Simulation summary

AgNiY (Pmma, orthorhombic) | r2SCAN | density of states N(E) averaged over approximately EF ± 0.2 eV 0.719 states/eV per atom
Bi2Te3-type In2Te3, at p = 0.5 GPa | rVV10 | density of states N(E) averaged over approximately EF ± 0.2 eV 0.308 states/eV per atom
Ir2Mo (P6/mmm, hexagonal), constrained to the MoNi2 lattice | r2SCAN | density of states N(E) averaged over approximately EF ± 0.2 eV 0.661 states/eV per atom
ordered Hf1.5Zr1.5N (R32, rhombohedral), at p = 9 GPa | N12 | density of states N(E) averaged over approximately EF ± 0.2 eV 0.742 states/eV per atom